First-principles data

- amorphous Hf80Al11Zr9 oxynitride with 19% N: r2SCAN+rVV10 (remark: a learned potential made the glass; this method failed its lab check; its conductivities tend to be low) thermal conductivity (Allen-Feldman, 600 K) 0.977 W/mK
- melt-quenched amorphous Ga$_{0.39}$Sn$_{0.34}$Zn$_{0.27}$O$_{1.535}$: r2SCAN+rVV10 (remark: a learned potential made the glass; this method failed its lab check; its conductivities tend to be low) thermal conductivity (Allen-Feldman, 100 K) 0.465 W/mK, thermal conductivity (Allen-Feldman, 150 K) 0.622 W/mK, thermal conductivity (Allen-Feldman, 200 K) 0.730 W/mK, thermal conductivity (Allen-Feldman, 250 K) 0.806 W/mK, thermal conductivity (Allen-Feldman, 400 K) 0.925 W/mK, thermal conductivity (Allen-Feldman, 500 K) 0.961 W/mK
- amorphous SiO2, Te on Si's site, mean over sites: HSE06 (remark: this method missed its lab check; a learned potential made the glass; HSE06 spreads holes too much in silica) unrelaxed charge transition level from E$_{VBM}$, +2 → +1 in the +2 geometry 2.75 eV, energy separation from the vertical +2 → +1 level up to the conduction band edge 4.74 eV, unrelaxed charge transition level from E$_{VBM}$, +1 → 0 in the +1 geometry 2.58 eV, energy separation from the vertical +1 → 0 level up to the conduction band edge 4.91 eV, unrelaxed charge transition level from E$_{VBM}$, 0 → +1 in the 0 geometry 0.09 eV, energy separation from the vertical 0 → +1 level up to the conduction band edge 7.41 eV
- melt-quenched amorphous Hf$_{0.65}$La$_{0.19}$Ti$_{0.16}$O$_{1.905}$: r2SCAN+rVV10 (remark: a learned potential made the glass; this method failed its lab check; its conductivities tend to be low) Allen-Feldman thermal conductivity at 300 K 0.822 W/mK, thermal diffusivity a (T = 300 K) 0.334 mm²/s
- amorphous Hf77Al23 oxide: r2SCAN+rVV10 (remark: a learned potential made the glass; this method failed its lab check; its conductivities tend to be low) Allen-Feldman thermal conductivity at 300 K 0.845 W/mK, thermal diffusivity a (T = 300 K) 0.333 mm²/s
- an amorphous solid of 11.0% Si, 89.0% Te by atoms: r2SCAN+rVV10 (remark: a learned potential made the glass) harmonic specific heat at 500 K 0.211 J g⁻¹ K⁻¹, harmonic specific heat at 600 K 0.212 J g⁻¹ K⁻¹
- melt-quenched amorphous Ta$_{0.54}$Lu$_{0.35}$Al$_{0.11}$O$_{2.04}$: r2SCAN+rVV10 (remark: a learned potential made the glass) site-averaged Al Born charge 3.08 e, site-averaged Lu Born charge 3.91 e, site-averaged O Born charge -2.35 e, site-averaged Ta Born charge 5.70 e
- amorphous Al41B32Si20Zn7 oxide: r2SCAN+rVV10 (remark: a learned potential made the glass) site-averaged Al Born charge 2.72 e, site-averaged B Born charge 2.14 e, site-averaged O Born charge -1.66 e, site-averaged Si Born charge 3.18 e, site-averaged Zn Born charge 2.07 e
- a-Ti$_{53}$Zr$_{47}$: r²SCAN (remark: a learned potential made the glass; some cells are partly ordered; this method failed its lab check) total thermal conductivity (T = 100 K) 2.01 W/mK, total thermal conductivity (T = 150 K) 2.83 W/mK, total thermal conductivity (T = 200 K) 3.61 W/mK, total thermal conductivity (T = 250 K) 4.38 W/mK, total thermal conductivity (T = 400 K) 6.70 W/mK, total thermal conductivity (T = 500 K) 8.27 W/mK
- melt-quenched amorphous Si$_{0.62}$Y$_{0.38}$O$_{1.81}$: r2SCAN+rVV10 (remark: a learned potential made the glass) density d 3.53 g/cc
- a-B$_{20}$Fe$_{75}$Ni$_5$: r²SCAN (remark: a learned potential made the glass; this method failed its lab check) phonon thermal conductivity at 300 K 0.96 W/mK
- a-B$_{25}$Co$_{65}$Fe$_5$P$_5$: r²SCAN (remark: a learned potential made the glass) density d 7.95 g/cc
- melt-quenched amorphous Zr$_{0.51}$Si$_{0.49}$O$_2$: r2SCAN+rVV10 (remark: a learned potential made the glass) harmonic specific heat at 100 K 0.209 J g⁻¹ K⁻¹, harmonic specific heat at 150 K 0.325 J g⁻¹ K⁻¹, harmonic specific heat at 200 K 0.417 J g⁻¹ K⁻¹, harmonic specific heat at 250 K 0.490 J g⁻¹ K⁻¹, harmonic specific heat at 300 K 0.548 J g⁻¹ K⁻¹, harmonic specific heat at 400 K 0.629 J g⁻¹ K⁻¹
- melt-quenched amorphous Si$_{0.55}$Ta$_{0.39}$Y$_{0.06}$O$_{2.165}$: HSE06 (remark: a learned potential made the glass) theoretical bandgap with tail states 5.167 eV
- melt-quenched amorphous Ge$_{19}$S$_{39}$Te$_{42}$: r2SCAN+rVV10 (remark: a learned potential made the glass; the alloy has partly unmixed; its conductivities tend to be high) Cahill minimum lattice thermal conductivity at 300 K 0.27 W/mK, κ$_{min}$ (Cahill-Pohl, high-T limit) 0.28 W/mK, longitudinal elastic wave speed 2.36 km s⁻¹, shear-wave velocity V$_S$ 1.30 km s⁻¹
- melt-quenched amorphous Sn$_{0.66}$Zn$_{0.34}$O$_{1.66}$: r2SCAN with HSE06's shift (remark: a learned potential made the glass) theoretical Tauc gap 2.180 eV, refractive index (633 nm) 2.076